compound & space group & case & method & remark & result \\
\hline
extra sodium atom in porous organosilicate glass (SiCOH) with a 2:3 methyl-to-Si ratio & - & charge +1, mean over cells & RPA on r2SCAN's orbitals & not checked against measurements; the glass is a bond-switching model; a saddle is unconfirmed; from 1 of 3 cells & correction to the r2SCAN barrier for migrating 10 Å from the lowest-energy site -0.03 eV \\
the gas-phase reaction Rh(MeCp)(chd) → Rh(cyclo[CH2CHCHCHCHCH]) + cyclo[C(CH3)CHCH2CHCH] & - & chd: 1,3-cyclohexadiene & ωB97M(2)//PBE0-D3(BJ) & the same calculation in ωB97M-V missed its lab check on main-group barriers; the saddle lies below the separated products & ΔH‡ at 298 K for one step 317.4 kJ mol⁻¹ \\
gas-phase protolysis Ru(EtCp)(dmpd) + HI → Ru(EtCp)I + Hdmpd & - & Hdmpd: 2,4-dimethyl-1,3-pentadiene, dmpd: 2,4-dimethylpentadienyl & PBE0-D3(BJ)//ωB97X-D3(BJ) & the same calculation in ωB97M-V missed its lab check on transition metals' reaction enthalpies & 298 K reaction enthalpy 86.3 kJ mol⁻¹ \\
HF attack on Si(OH)$_{3}$-OH in water with cleavage of the Si-O bond & - & 3 further explicit waters, etchant at 1 mol/L, associative path & ωB97M-V/SMD//B3LYP-D4 & this method missed its lab check & relative Gibbs energy of the pre-reactive complex (25 °C, separated reactants as zero) 18.0 kJ mol⁻¹; Gibbs free energy of the first transition state (Si-F bond formation) relative to the separated reactants at 25 °C 64.0 kJ mol⁻¹; ΔG of the first intermediate (adduct) vs. separated reactants at 25 °C 35.0 kJ mol⁻¹; ΔG(IM2) relative to isolated reactants (adduct, T = 25 °C) 17.7 kJ mol⁻¹; free energy at 25 °C of the third activated complex (cleavage of the Si-O bond) with the separated reactants taken as zero 22.5 kJ mol⁻¹; product-complex free energy at 25 °C, referenced to the free reactants -4.6 kJ mol⁻¹ \\
bare RuAl(110) & - & surface Ru atom (bonded to 6 Al and 4 Ru, and to Cl and Al of the adsorbate; 0.1 Å above the adsorbate-free surface's top heavy atom) beside reacted AlCl3 (split into AlCl2 (on Ru) and Cl (on Al and Ru)), coverage 1.00 per nm² & PBEsol ΔSCF on r2SCAN+rVV10 geometries & its lab check passed, but had no case like this; other products may be lower & Ru 3d5/2 BE shift from the substrate signal 0.12 eV \\
one titanium atom incorporated on the nickel sublattice of NiSi at 5.0 Å below the Ni/Si-terminated (010) face & - & axes b < a < c & rev-vdW-DF2 & - & Δz of Ti from the topmost clean-surface atoms (positive outward) -4.89 Å; Ti displacement from the ideal lattice site 0.25 Å; minimum Ti–Si interatomic distance 2.43 Å; minimum Ti–Ni interatomic distance 2.59 Å; atoms-in-molecules (AIM) charge of titanium 1.08 e; max. host atom displacement 0.30 Å \\
TiB & Pnma & (010) top surface, current along [001], single crystal with fully diffuse surfaces & r2SCAN + a Boltzmann size-effect model & not checked against measurements; its bulk resistivity comes from a calculation that missed its lab check & thin-film resistivity at 295 K and 5 nm thickness 44.0 μΩ·cm; thin-film resistivity at 295 K and 10 nm thickness 32.5 μΩ·cm; thin-film resistivity at 295 K and 20 nm thickness 26.8 μΩ·cm \\
4H-SiC & - & O substituting for C paired with the F interstitial (O$_{\mathrm{C}}$–F$_{\mathrm{i}}$), in its lowest form at each charge & DD-r2SCAN & not checked against measurements & charge-state transition level (1+/0) referenced to the VBM 2.98 eV; linear pressure coefficient of ε(+1/0) − E$_{VBM}$ 10 meV/GPa; pressure coefficient of the depth of the (+1/0) charge transition level below the conduction band edge -7 meV/GPa \\
the gas-phase dissociative ionization e⁻ + IrH(chd) → Ir(chd)⁺ + H + 2 e⁻ & - & chd: 1,3-cyclohexadiene & PBE0-D3(BJ)//ωB97X-D3(BJ) & not checked against measurements & reaction threshold energy from thermochemistry at 0 K 9.72 eV \\
Pt-doped Cu(110) (one substitutional dopant, site 1.2 Å below the surface) & - & - & RPBE on rescaled rev-vdW-DF2 geometries & the same calculation in rev-vdW-DF2 missed its lab check on pure metals & substitutional energy of Pt at the Cu site (μ_Pt and μ_Cu from the pure solids) -0.66 eV; impurity segregation energy, E(this site) − E(same site type 3.7 Å deep) -0.03 eV \\
wurtzite-structure AlN with 20.8% of its cation sites occupied by Sc & - & stress-free, one quasi-random Al38Sc10N48 cell, lowest unconstrained path found for polarization reversal in 48 formula units & DFT-LDA & not checked against measurements & ΔE$_{sw}$ (switching barrier) 79.3 meV per formula unit \\
the reaction NH2* + O* → NH* + OH* on Si-terminated C54-TiSi2(111) & - & - & RPBE//rev-vdW-DF2 & the surface itself rearranges & E$_{a}$ relative to separately adsorbed reactants 1.15 eV \\